{"compound": "HgCeRbTe3", "space_group": "Cmcm, #63", "method": "r2SCAN+rVV10 shifted to the HSE06 gap", "n_a(589 nm)": 2.83, "index of refraction along b at a wavelength of 589 nm": 2.68, "c-axis refractive index at 589 nm": 2.89}
{"compound": "TlSrBr3", "space_group": "P21/m", "method": "r2SCAN+rVV10 shifted to the HSE06 gap", "n (λ = 589 nm, E at 20° to c)": 1.93, "index of refraction along b at a wavelength of 589 nm": 1.95, "n(589 nm) at 24° from the a axis": 1.97}
{"compound": "CrCmO4", "space_group": "I4122, #98", "method": "r2SCAN+U shifted to the HSE06 gap", "n(E ⊥ c) at 589 nm": 2.84, "c-axis refractive index at 589 nm": 3.01}
{"compound": "C12H10O2S2", "space_group": "P21/c, #14", "method": "r2SCAN+rVV10 shifted to the HSE06 gap", "refractive index n for 589 nm light polarised nearly normal to the b–c plane": 1.87, "index of refraction along b at a wavelength of 589 nm": 2.01, "n (λ = 589 nm, E at 4° to c)": 2.17}